Crystal  Functional  Remark  Result
the reaction RuCl4* + Si* → RuCl3* + SiCl* on Ru(0001)  harmonic transition-state theory on RPBE//rev-vdW-DF2  close to its periodic image, so may depend on the cell's size  log10 of the forward rate constant in s⁻¹ (200 °C, per site at unit coverages) 3.7; log10 of the forward rate constant in s⁻¹ (300 °C, per site at unit coverages) 5.5; log10 of the forward rate constant in s⁻¹ (400 °C, per site at unit coverages) 6.7; log10 of the backward rate constant in s⁻¹ (300 °C, per site at unit coverages) 2.1
CHCOH(ads) → CCOH(ads) + H(ads) on the Ir(211) surface  harmonic transition-state theory on rev-vdW-DF2  this method missed its lab check on barriers  log10 of the forward rate constant in s⁻¹ (200 °C) 8.0; log10 of the forward rate constant in s⁻¹ (300 °C) 8.9; log10 of the forward rate constant in s⁻¹ (400 °C) 9.6; log10 of the backward rate constant in s⁻¹ (300 °C, per site at unit coverages) 5.8; log10 of the reaction probability per collision from the gas (300 °C) 0.0